Calculations on one impact of a neutral 50 eV Ar atom on (100)-oriented Si slab with a 2×1 reconstruction and every dimer atom singly terminated by F (incident at 75° from the normal, on a line that passes 0.63 Å from F 1.5 Å above the top and 1.83 Å from F 1.5 Å above the top, slab at 0 K) with r²SCAN+rVV10 on r²SCAN geometries (remark: not checked against measurements; an atom too slow to escape was removed all the same; one trajectory, not a mean) yield a permanent energy change of the relaxed substrate and any sputtered or scattered species at rest, referenced to the unbombarded substrate and free projectile of 8.98 eV. With r²SCAN, we obtain for one impact of a neutral 50 eV Ar atom on fluorinated monoclinic HfO2(-111), with 18.3 F per nm², after adding 6.1 HF per nm² (θ = 0°, impact point 0.1 Å from the uppermost Hf atom, impact parameters 1.11 Å and 1.72 Å to two F atoms at +1.6 Å and +1.2 Å relative to the top, Ts = 0 K) (remark: not checked against measurements; a longer run might end differently; one trajectory, not a mean) a permanent energy change of the relaxed substrate and any sputtered or scattered species at rest, referenced to the unbombarded substrate and free projectile of 3.63 eV.